DFT results

compound & symmetry & system & theory & result \\
\hline
ordered Sc₀.₈In₀.₂N & R3̄m & - & LDA & m_e* 0.36 mₑ \\
cubic InN & - & -3% (001) biaxial strain, out-of-plane dimension fixed & PBEsol & average distance from each atom to its closest neighbor 2.113 angstrom; minimum distance from In to its nearest neighbors 2.113 angstrom; longest center-to-vertex distance in the In coordination polyhedron 2.113 angstrom \\
CsCl-type FeAl & - & under uniaxial strain of +2% in the [001] direction & r2SCAN & net magnetization 0.4 Bohr magnetons per atom \\
InTaO₂ (indium tantalum oxide) & R3̄m & at p = 15 GPa & LDA & computed band gap 0.0 eV \\